| Compound | Case | Functional | ΔEf of the defect at midgap under optimal growth conditions for its formation [eV] | ΔEf of the interstitial (EF at mid-gap, μ of the pure element) [eV] |
|---|---|---|---|---|
| protoenstatite (MgSiO₃) | lithium interstitial defect (Liᵢ) | the study of a defect (r²SCAN, against HSE06's band edges) | 0.47 | -0.94 |